First-principles data

Calculations on the band of the symmetric N-H stretch of weakly hydrogen-bonded NH2 bonded to Hf and Si (one mode per cell) at the reacting site after the step N-H* + HfCl4 → N-HfCl3* + HCl on α-cristobalite SiO2(101) surface with 4.9 NH2/nm² (1.6 nm² supercell) with HSE06-D3(BJ) (remark: such values missed their lab check in r2SCAN+rVV10; one of several forms of this termination; the product may have lower forms) yield a vibrational frequency in the harmonic approximation of 3427 cm-1.